First-principles data

## second transition state in the aqueous cleavage of the Zr-O bond of ZrF3-OSi(OH)3 (a cluster model of a silicate of Zr) by HF with H3O⁺, 3 further explicit waters, etchant at 1 mol/L, its parts already together, a path on which the metal first binds the new group; at this point: H transfer
ωB97M-V/SMD//B3LYP-D4 results
Wiberg bond order (WBO) of the zirconium–oxygen bond to the leaving group: 0.73
net atomic charge of the zirconium centre from intrinsic atomic orbitals: 1.87 e
net atomic charge of the leaving O from IAO population analysis: -0.95 e

## the second intermediate in the aqueous cleavage of the Zr-O bond of Zr(OH)3-OZr(OH)3 (a cluster model of ZrO2) by H3PO4, 3 further explicit waters, etchant at 1 mol/L, a path on which the metal first binds the new group; at this point: with the bond whole and a new group other than water on the metal
ωB97M-V/SMD//B3LYP-D4 results
Wiberg bond order (WBO) of the zirconium–oxygen bond to the leaving group: 0.46

## third transition state for cleavage of the Zr-O bond of Zr(OH)F2-OZr(OH)3, a cluster model of ZrO2, by HF in the presence of H3O⁺ in aqueous solution, 3 further explicit waters, etchant at 1 mol/L, its parts already together, a path on which the metal first binds the new group; at this point: Zr-O breaks
ωB97M-V/SMD//B3LYP-D4 results
Wiberg bond order (WBO) of the zirconium–oxygen bond to the leaving group: 0.09
net atomic charge of the zirconium centre from intrinsic atomic orbitals: 1.89 e
net atomic charge of the leaving O from IAO population analysis: -0.80 e

## the first intermediate in the aqueous cleavage of the Zr-O bond of Zr(OH)3-OZr(OH)3 (a cluster model of ZrO2) by oxalic acid, 3 further explicit waters, etchant at 1 mol/L, a path on which the metal first binds the new group; at this point: with the bond whole and a new group other than water on the metal
ωB97M-V/SMD//B3LYP-D4 results
Wiberg bond order (WBO) of the zirconium–oxygen bond to the leaving group: 0.50
net atomic charge of the zirconium centre from intrinsic atomic orbitals: 1.75 e
net atomic charge of the leaving O from IAO population analysis: -0.82 e